{"compound": "cubic K₃Sb", "space_group": "Fm3̄m", "method": "r2SCAN meta-GGA", "remark": "doubtful", "hole effective mass (harmonic mean over directions) [mₑ]": 0.607}
{"compound": "Mg₅O₇Zn₂", "space_group": "C2/m", "system": "under biaxial strain of +3% in the (100) plane", "method": "TPSS", "hole effective mass (harmonic mean over directions) [mₑ]": 1.429}
{"compound": "GeSi₉", "space_group": "R3m", "method": "GFN1-xTB (tight binding)", "hole effective mass (harmonic mean over directions) [mₑ]": 0.288}
{"compound": "Mg2Zn3O5", "space_group": "I-4m2", "system": "-0.75% uniaxial strain along [001]", "method": "DFT (PBEsol)", "remark": "doubtful: the differences between the cells may be largely numerical noise or rounding", "hole effective mass (harmonic mean over directions) [mₑ]": 0.913}
{"compound": "Pb8S2Se3Te3", "space_group": "Pmm2", "system": "-1% uniaxial strain along [001]", "method": "DFT (PBE)", "remark": "doubtful", "hole effective mass (harmonic mean over directions) [mₑ]": 0.425}
{"compound": "Al₂AsP", "space_group": "R3m", "method": "r²SCAN+D4", "hole effective mass (harmonic mean over directions) [mₑ]": 0.309}
{"compound": "Ca3SbPO8", "space_group": "R3m", "system": "on the lattice of Ca3AsPO8", "method": "LAK", "remark": "doubtful", "hole effective mass (harmonic mean over directions) [mₑ]": 2.155}
{"compound": "GeO₄Zr", "space_group": "R3̄m", "system": "at the lattice parameters of HfZrO₄", "method": "DFT (PBEsol)", "hole effective mass (harmonic mean over directions) [mₑ]": 1.262}